With r²SCAN, we obtain for BCRu<sub>2</sub>Y<sub>4</sub>Zn<sub>2</sub> (#123) (superlattice with 1/1 periodicity) a formation enthalpy of -0.4 eV per atom.

Experimentally, AlAs (zincblende, F-43m) has a refractive index of 3.2 (298 K). Calculations on AlAs (P42/mnm) with sX-LDA yield an energy at which optical absorption first reaches 10 per micrometre of 3.049 eV, a power reflection coefficient at 589 nm of 27.45 %, a n at 589 nm of 3.201, an imaginary refractive index (589 nm) of 0.005, a n at 193 nm of 1.608 and an imaginary refractive index (193 nm) of 2.728.

With LAK, we obtain for AlGaN2 (P-4m2) (2 + 2 superlattice) a cell volume per atom of 11 Å^3/atom.

Calculations on N<sub>2</sub>Os (#58) with MS-B86bl yield an electronic density of states near the Fermi level (within about 0.4 eV) of 0.334 states/eV per atom.

Calculations on Br<sub>6</sub>GeLiNaPb (#146) with GAM yield a formation enthalpy of -1.1 eV per atom.

Calculations on Mo<sub>3</sub>Rh (#223) with HSE06 yield a cell volume per atom of 15 Å^3/atom.

With r²SCAN, we obtain for BaGe<sub>2</sub>PtSn (#107) a cell volume per atom of 24 Å^3/atom.

Calculations on Ag<sub>2</sub>BrCsI<sub>2</sub> (#63) with PBEsol yield a cell volume per atom of 37 Å^3/atom.